Crystal & Symmetry & Case & Functional & Remark & Result \\
\hline
orthorhombic IrSi & Pnma & Si_Ir–V_Ir defect complex & DFT (PBEsol) & the same calculation in r2SCAN missed its lab check on diffusion in compounds; the perfect crystal would probably distort at 0 K; a lower path may exist; the crystal distorts easily, so it may depend on the cell; may not be converged with the cell's size & activation energy of diffusion, formation plus migration (along a, stoichiometric crystal at 300 °C) 7.96 eV; activation energy of diffusion, formation plus migration (along b, stoichiometric crystal at 300 °C) 7.30 eV; activation energy of diffusion, formation plus migration (along c, stoichiometric crystal at 300 °C) 7.87 eV \\
Si vacancy on Ni/Si-terminated fluorite NiSi2(110) & - & ideal cut & DFT (PBEsol) & the same calculation in r2SCAN missed its lab check on pure metals' adatoms; which defect holds an off-stoichiometry is unsure; this ideal face wouldn't be stable in equilibrium & activation energy of diffusion, formation plus migration (along [-110], stoichiometric crystal at 300 °C) 2.20 eV; activation energy of diffusion, formation plus migration (across [-110], stoichiometric crystal at 300 °C) 2.36 eV \\